With r2SCAN meta-GGA, we obtain for N at the coincidence interface of Ir(111) with β-Si3N4(0001) (one solute atom per 1.60 nm², matched at 25:3 surface cells, rotated by 30°, Si3N4 strained by 3.2% and 3.2%) (remark: not checked against measurements; an idealized interface, with no sites tried inside the Si3N4; includes a transfer of charge that parted faces wouldn't have) a free-surface segregation energy from an interstitial site in bulk Ir (negative if bound) (solute on the Si3N4 fracture surface) of -1.20 eV.

Calculations on C segregated to the Ir(111)/Ru(0001) coherent interface (1 solute per 0.77 nm², 1:1 surface unit cell match, twist angle 0°, Ru strain 0.5% and 0.5%) with r2SCAN meta-GGA (remark: not checked against measurements; an idealized interface, with no sites tried inside the Ru; the conductor would break within itself first) yield a free-surface segregation energy from an interstitial site in bulk Ir (negative if bound) (solute on the Ir fracture surface) of -2.35 eV.

Calculations on H impurity at the Σ7 (321)[-111] symmetric tilt grain boundary of face-centered cubic Ir (1 solute atom per 0.83 nm²) with r2SCAN meta-GGA (remark: not checked against measurements) yield a free-surface segregation energy from an interstitial site in bulk Ir (negative if bound) (solute at its most stable site on either fracture surface) of -1.91 eV.

Calculations on interfacial N in the Ir(111)/Ta-TaN(0001) coincidence interface (Ta-terminated TaN, WC structure type) (interfacial solute density of one atom per 1.02 nm², 16:13 surface cells in coincidence at 13.9°, TaN side strained by 2.7% and 2.7%) with r2SCAN meta-GGA (remark: not checked against measurements; an idealized interface, with no sites tried inside the TaN; the host has moments that may be an artifact; the conductor would break within itself first) yield a free-surface segregation energy from an interstitial site in bulk Ir (negative if bound) (solute on the Ir fracture surface) of -3.08 eV.